Calculated properties

Compound; Space group; Case; Functional; Remark; Result
amorphous In-Ga-Zn oxide (In:Ga:Zn = 2:2:1); -; "O atom (bonded to 3 Ga; 3.83 Å from the defect) at interstitial H (charge -1; as a hydroxyl; nearest metals Zn at 2.3 Å, Ga at 2.4 Å, Ga at 2.4 Å, In at 2.8 Å and In at 2.9 Å)"; DFT-r2SCAN; "such values missed their lab check; a learned potential made the glass; it may ionize in a larger cell; metals trap two of the electrons, and in HSE06 such forms are almost never as stable as charge +1"; "NQCC C_Q for ¹⁷O 4.69 MHz; ηQ 0.74"
HfZrO4; Pc; C on O's site next to a vacancy of O, polar orthorhombic phase, Hf and Zr in alternate (001) planes, charge 0, on the O site with 2 Zr at 2.03 to 2.16 Å and 1 Hf at 2.13 Å and the O site with 2 Zr at 2.04 to 2.16 Å and 1 Hf at 2.13 Å; DFT-r2SCAN; -; "net atomic charge from Bader analysis for one O atom 3.5 Å from the center of the defect -1.33 e; net atomic charge from Bader analysis for one O atom 3.7 Å from the center of the defect -1.35 e; net atomic charge from Bader analysis for one O atom 3.8 Å from the center of the defect -1.33 e; net atomic charge from Bader analysis for one Zr atom 4.6 Å from the center of the defect 2.67 e; net atomic charge from Bader analysis for one Hf atom 4.9 Å from the center of the defect 2.66 e; net atomic charge from Bader analysis for one O atom 5.2 Å from the center of the defect -1.32 e"